Calculated properties

When HfMn4Al in F-43m, #216 is calculated with r2SCAN meta-GGA, the n(Hf 5d) per atom summed over filled states is 3.3, the mean energy of the filled hafnium 5d states measured from the Fermi level is -2.24 eV, the n(Mn 3d) per atom summed over filled states is 5.8, the mean energy of the filled manganese 3d states measured from the Fermi level is -2.29 eV, the n(Al 3p) per atom summed over filled states is 2.6 and the mean energy of the filled aluminum 3p states measured from the Fermi level is -3.29 eV.

When Pd8Au2Sn in C2/m, #12 is calculated with r2SCAN meta-GGA, the n(Sn 5p) per atom summed over filled states is 2.4 and the mean energy of the filled tin 5p states measured from the Fermi level is -4.20 eV.

We ran r2SCAN+U on trirutile-type NiSb2O6 and found that its n(O 2p) per atom summed over filled states is 5.1 and its DOS-weighted average of E − E_VBM over occupied O 2p states is -2.85 eV.

We ran r2SCAN meta-GGA on Fe2Ni7 in P-62m and found that its n(Fe 3d) per atom summed over filled states is 6.7, its mean energy of the filled iron 3d states measured from the Fermi level is -3.22 eV, its n(Ni 3d) per atom summed over filled states is 8.8 and its mean energy of the filled nickel 3d states measured from the Fermi level is -2.25 eV.